formula, symmetry, system, functional, result
wurtzite-stannite CdCu2SiSe4, -, H_i center, "the study of a defect (r2SCAN, against HSE06's band edges)", defect formation energy at mid-gap under the most favorable growth conditions 1.83 eV
wolframite InTaO4, P2/c, interstitial Ag, "the study of a defect (r2SCAN, against HSE06's band edges, with one trapped carrier's self-interaction removed)", defect formation energy at mid-gap under the most favorable growth conditions 3.67 eV; midgap interstitial formation energy E_form relative to the elemental phase 3.67 eV